r²SCAN run on O6TiVZr (space group Pca21) finished: E_form = -3.2 eV atom⁻¹
r²SCAN run on N4Si2Ti (space group Pbca) finished: E_form = -1.2 eV atom⁻¹
r²SCAN+rVV10 run on O7SbVZr (space group Cmce) finished: E_form = -2.5 eV atom⁻¹
r²SCAN run on AlBe4Y (space group F-43m) finished: E_form = 0.1 eV atom⁻¹
r²SCAN run on pyrite-type nickel disulfide finished: E_form = -0.4 eV atom⁻¹ [lab value: formation enthalpy = -140 kJ/mol (298 K)]
r²SCAN run on Bi2IrO6 (space group R3) finished: E_form = -1.0 eV atom⁻¹
r²SCAN+rVV10 run on Hf6O14 (space group P-1) finished: E_form = -3.4 eV atom⁻¹
r²SCAN run on As4Cs6W (space group P-43m) finished: E_form = -0.3 eV atom⁻¹
r²SCAN+rVV10 run on Bi2Cu4O (space group Amm2) finished: E_form = -0.1 eV atom⁻¹
r²SCAN+U+rVV10 run on FeO5PdSb (space group P-1) finished: E_form = -1.4 eV atom⁻¹
r²SCAN run on Hf3Si5 (space group I41/amd) finished: E_form = -0.6 eV atom⁻¹
r²SCAN run on N3VW (space group P21212) finished: E_form = -0.6 eV atom⁻¹
PBEsol run on Co4Pd6Pt4Zn (space group I4/mmm) finished: E_form = -0.1 eV atom⁻¹
r²SCAN run on Co3Cu5 (space group P4/mmm) finished: E_form = 0.0 eV atom⁻¹
r²SCAN run on CaMg5Ni2O8 (space group I4/mmm) finished: E_form = -2.5 eV atom⁻¹
r²SCAN+rVV10 run on MgS41Sn18 (space group P1) finished: E_form = -0.5 eV atom⁻¹